First-principles data

SrSc2Zn9 (R-3m) / r2SCAN / unsigned quadrupole coupling constant (QCC) of Sc: 5.54 MHz / highest-frequency Sc NQR line: 1.19 MHz
orthorhombic KVO(PO4) (P2_12_12_1, orthorhombic) / r²SCAN+U / unsigned quadrupole coupling constant (QCC) of V: 8.14 MHz / highest-frequency V NQR line: 1.74 MHz / P-site V_zz: 1.38 ×10²¹ V/m² / P-site field-gradient asymmetry parameter: 0.18